{"formula": "interstitial H near the interface of HfO2/SiO2 on Si0.75Ge0.25(001) strained to Si", "case": "0.5 Å into the Si0.75Ge0.25 from interface 4, the lower (001) face of Si0.75Ge0.25 against SiO2, bonded to 1 Si at charge +1, bonded to 1 Si at charge -1", "xc": "r²SCAN", "remark": "one site in one model; a metastable level in HSE06; the same calculation in HSE06 missed its lab check", "E(+1/0) − EV, with EV of Si0.75Ge0.25 [eV]": 0.38, "E(0/-1) − EV, with EV of Si0.75Ge0.25 [eV]": 0.02}
{"formula": "an N dangling bond (backed by two Si) near the interface of nitrided SiO2 on Si0.75Ge0.25(110) strained to Si", "case": "0.2 Å into the Si0.75Ge0.25 from interface 2", "xc": "TASK", "remark": "one site in one model; one charge is only metastable; the defect moves or rebonds away from this site; the same calculation in HSE06 failed its lab check on Si and SiC", "E(0/-1) − EV, with EV of Si0.75Ge0.25 [eV]": 0.86}
{"formula": "a Si vacancy near the interface of pseudomorphic Si0.75Ge0.25 on Si(001)", "case": "4.8 Å into the Si0.75Ge0.25 from interface 1, at a site bonded to 4 Si", "xc": "r²SCAN", "remark": "one site in one model; one charge is only metastable; the defect moves or rebonds away from this site; includes a wider rearrangement of the stack; the same calculation in HSE06 missed its lab check", "E(+2/0) − EV, with EV of Si0.75Ge0.25 [eV]": -0.26, "E(+1/0) − EV, with EV of Si0.75Ge0.25 [eV]": -0.26}